Simulation summary

hafnium niobium boride (HfNb₃B₈) (space group P6/mmm, #191) by GGA-PBE => ΔHf -0.80 eV/atom
Al₂Zr₄CN (space group P3̄m1, #164) by r²SCAN => ΔHf -0.99 eV/atom